crystal	case	method	remark	areal density of Sc(film)–Ti(electrode) contacts [per nm²]	smallest interatomic separation between film-side Sc and electrode-side Ti [angstrom]	mean contact distance d(Sc_film–Ti_electrode) [angstrom]
wurtzite-type Al$_{0.67}$Sc$_{0.33}$N(0001) capacitor with Ti-terminated TiN(111) electrodes at zero bias	8 cation planes thick, ordered alloy with zigzag chains of the rarer cation, rock-salt TiN strained to fit the film, single domain, with Si in place of all the outermost cations at its top interface, polarized toward the top interface, at the interface that the polarization points away from	r2SCAN+rVV10	not checked against measurements; the electrode is strained by up to 5.6%	14.5	2.69	3.17